CdCa3 (space group Fm-3m) by LDA => density of states within about 0.2 eV of the Fermi energy 0.729 states/eV per atom, mean magnitude of the group velocity on the Fermi surface 2.785 10⁵ m/s
W4Ta3 (space group C2/m) by PBEsol => density of states within about 0.2 eV of the Fermi energy 0.544 states/eV per atom
MnNaH4 (space group Cmmm) by PBEsol => density of states within about 0.2 eV of the Fermi energy 0.205 states/eV per atom, electron spin polarization in an energy window around EF -69.50 %, maximum site-projected spin moment 2.837 μB
La2NP (space group R-3m) by LDA (remark: doubtful) => density of states within about 0.2 eV of the Fermi energy 0.130 states/eV per atom